[r2SCAN+D3] monoclinic Ca(OH)2·H2O in #6: magnetic moment per atom = 0.0 μB per atom